We ran DFT (r2SCAN) on IrPtLi4O6 [C2] and found that its electron density of states mass is 23 m_e, its effective density of conduction states at 300 K is 2.8e+21 per cm³, its distance to the next conduction band of its spin is 1.62 eV, its hole mass is 7.2 m_e, its hole density of states mass is 13 m_e and its effective density of valence states at 300 K is 1.1e+21 per cm³.
When Mn2TeI8 [C2/m] is calculated with r²SCAN+U+rVV10, the net magnetic moment is 0.00 μB/atom.
When AgLa4C [C2/c] is calculated with DFT (r2SCAN), the states at the Fermi level per eV per atom of its element (La 5d) is 1.21, the states at the Fermi level per eV per atom of its element (La 4f) is 0.10, the states at the Fermi level per eV per atom of its element (Ag 4d) is 0.070 and the states at the Fermi level per eV per atom of its element (C 2p) is 0.22.
We ran r²SCAN+U+rVV10 on RbPbMn2Br8 [P-3] and found that its sizes of spin moments (with spin-orbit coupling, Mn) is 4.31 μB and its net spin moment (with spin-orbit coupling) is 9.02 μB per formula unit.
We ran r²SCAN+rVV10 on C12H11BrN2O2 [P-1] and found that its energy above hull is 272 meV/atom, its cohesive energy is 4.96 eV/atom and its density is 1.71 g/cm³.
We ran r²SCAN+rVV10 on FeLuRbS3 [P2_1/m] and found that its mean Bader charge (Rb) is 0.83 e, its mean Bader charge (Lu) is 1.97 e, its mean Bader charge (Fe) is 0.93 e and its mean Bader charge (S) is -1.24 e.
We ran hybrid DFT (HSE06) on Rb3PrSm2Te6 [C2/m] (remark: 4f levels left out) and found that its calculated least direct gap is 2.48 eV.
When NaH3Se2O6 [P21/c] is calculated with hybrid DFT (HSE06), the calculated least direct gap is 5.96 eV and the calculated band gap with spin-orbit coupling is 5.81 eV. Experiment gives it an optical gap of 4.95 eV (α, single crystal, 293 K, optical absorption edge) and an optical gap of 4.9 eV (single crystal, 298 K, approximate value, optical absorption edge).
When Rb2Mg5Tl3 [I4/mmm] is calculated with DFT (r2SCAN), the unscreened plasma energy of free electrons is 3.77 eV, the least unscreened plasma energy over polarisations is 1.79 eV, the lowest plasmon is 8.95 eV, the plasmonic quality −ε1/ε2 at 633 nm is 0.23, the sunlight absorbed by an opaque piece is 39 % and the daylight through a 10 nm film is 23 %.
We ran hybrid DFT (HSE06) on TaPaRb2O6 [P4mm] and found that its calculated band gap is 4.83 eV.
When NpAm6O12 [R-3] is calculated with r²SCAN shifted to the HSE06 gap, the refractive index at long wavelengths is 2.96, the electronic permittivity is 8.73, the refractive index at 589 nm is 2.77, the birefringence at long wavelengths is 0.031, the birefringence at 589 nm is 0.172 and the onset of direct absorption at 1 per μm is 1.38 eV.
When NpCuSrSe4 [P2_1/m] is calculated with DFT (r2SCAN), the states at the Fermi level is 0.40 per eV per atom.